DFT (r2SCAN) predicts that K2AgIrCl6 in P-3m1 (remark: without LO-TO splitting) has a highest-frequency Γ mode without LO–TO splitting of 318 1/cm.

r2SCAN+D3(BJ)-ATM predicts that CdHg2ZnTe4 in I-4 has a theoretical Eg^dir of 0.460 eV.

GFN1-xTB (tight binding) predicts that Ga2AlP3 in P3m1 ((0001)-plane biaxial strain: +1%) has an elastic strain energy of 2.030 meV/atom and a direction-averaged in-plane stress σip (positive for tension) of 1.456 GPa.

PBEsol0 gives InN in F-43m (+2.4% uniaxial strain along [111], other dimensions held) a theoretical Eg^dir of 0.891 eV. When unstrained InN (zincblende, F-43m) is measured, the band gap is 0.61 eV (direct).

r2SCAN0 predicts that CuAgZnTiS4 in I-4 has a theoretical Eg^dir of 2.978 eV.

LAK predicts that rhombohedral Al4C3 (-2.4% axial strain in the [11-20] direction) has a theoretical Eg of 1.71 eV. Measurements on unstrained Al4C3 (R-3m) find a band gap of 3.0 eV (approximate value).

TM gives NbMo2 in Cmcm (P = 6 GPa) a volume of 15.9 Å³ per atom.

DFT (LDA) gives Na2AgTlBr3Cl3 in P1 a formation energy referenced to the R3 phases of Na2AgTlCl6 and Na2AgTlBr6 of 4.823 meV/atom.

DFT (r2SCAN) predicts that SrNiCu2 in R-3m has a volume of 19.0 Å³ per atom.

PET-OMat-S (machine-learned potential) predicts that TiCoIrAl in Pmmm has a bulk modulus B0 of 187 GPa.

DFT-PBEsol gives Sr2MgAg in P4mm a volume of 32.1 Å³ per atom.

DFT (r2SCAN) predicts that ordered CaSe0.5Te0.5 in R-3m has a formation enthalpy of -2.10 eV/atom.

WC gives Y4AuZn in P4/mmm a density of states within about 0.2 eV of the Fermi energy of 1.522 states/eV per atom.

N12 predicts that BaPbW2O8 in I-4m2 has a lowest zone-centre optic mode frequency (negative when imaginary) of 23.86 1/cm, an average electronic part of the relative permittivity of 3.396, a static refractive index n(0) averaged over directions of 1.843 and a ne − no of 0.149.

PET-MAD-S 1.6 (machine-learned potential) gives K5NCl2 in R-3m a stiffness matrix element C44 of 10.60 GPa, a VRH Poisson's ratio of 0.302, a longitudinal wave velocity of the polycrystalline aggregate of 3.645 km s⁻¹, an isotropic aggregate VS of 1.940 km s⁻¹ and a Debye temperature derived from elastic moduli of 206.5 K.

DFT (LDA) gives HfSn3O8 in Pmmm a theoretical Eg of 1.34 eV.